First-principles data

monoclinic GeSi4 (C2/m) | MACE-MPA-0 (machine-learned potential) | enthalpy of formation 0.00 eV/atom
monoclinic TaW3S8 (Cm) | PBE+D3(BJ) | enthalpy of formation -1.02 eV/atom